Calculated properties

crystal  symmetry  system  functional  remark  result  measured
orthorhombic AgHS  Aem2  nanosheet, number of layers: 2  rVV10  -  valence band maximum below the vacuum level 5.44 eV  -
tetragonal SbSc₂Te  P4/mmm  point defect S_Te, sublattice concentration 1/8  vdW-DF3-opt2  doubtful: it includes the strain energy of another functional's geometry  substitution energy E_sub -1.58 eV  -
ScNiP  Pnma  (010) surface, 3.7 Å film  vdW-DF3-opt2  doubtful: it includes the strain energy of another functional's geometry  surface energy γ 2.12 J m-2  -
monoclinic Co₂Ni₄Pd₃  C2/m  -  DFT (r2SCAN)  -  net magnetic moment μ 0.88 Bohr magnetons per atom  -
cubic ordered PuSb₀.₂₅P₀.₇₅  Pm-3m  -  HSE12s  doubtful: it includes the strain energy of another functional's geometry  energy relative to the composition-weighted average of PuSb and PuP in their Fm-3m forms 3.151 meV/atom  -
hexagonal Ni₇Pd₃  P-6m2  -  DFT-PBEsol  -  average DOS within approximately ±0.4 eV of the Fermi level 1.622 states/eV per atom; spin polarisation of the electronic states near the Fermi level -59.31 %; isotropic shear modulus μ (Hill approximation) 69.01 GPa; aggregate Young's modulus Y (VRH) 187.0 GPa; C11 331.0 GPa; C12 172.7 GPa  -
rhombohedral BrCsO₃ (11-20) surface  R3m  d_slab = 16.1 Å  DFT (r2SCAN)  -  electron affinity (EA) 2.20 eV  -
rhombohedral CaHfO₃ (calcium hafnium oxide)  R-3  (11-20) slab, d_slab = 11.0 Å  hybrid DFT (HSE06)  -  computed energy band gap 5.31 eV  -
tetragonal AgAl₂Mn (110) surface  P4/mmm  d_slab = 7.9 Å  DFT (r2SCAN)  -  surface energy γ 1.38 J m-2  -
tetragonal FeNiVZn₃  I4/mmm  -  DFT (LDA)  doubtful: it includes the strain energy of another functional's geometry  energy relative to the composition-weighted average of VNi₂Zn₃ and VFe₂Zn₃ in their P4/mmm forms 69.02 meV/atom  -
B2 PtSc (110) surface  Pm-3m  d_slab = 13.8 Å  DFT-PBEsol  -  computed energy band gap 0.00 eV  bulk PtSc (CsCl type, Pm-3m): band gap 0 eV (a metal, no gap)
monoclinic Nb₃Ni₂Si₄Ta  Cm  -  DFT-PBEsol  -  longitudinal sound velocity vl (polycrystalline) 6.977 km/s; speed of sound (shear waves, polycrystal) 4.059 km/s; θD from the mean sound velocity 557.2 K  -